DFT results

| compound | symmetry | case | method | remark | density of states N(E) averaged over approximately EF ± 0.4 eV [states/eV per atom] |
|---|---|---|---|---|---|
| LaPt4Zn6 | P-6m2 | neutral Pt vacancy (10-fold site), 33-atom cell | PBEsol | - | 0.377 |
| Au1 Ga3 Mg3 Pd2 | #189 | neutral antisite magnesium on the palladium sublattice (Mg(Pd)), 27-atom cell | PBEsol | doubtful | 0.293 |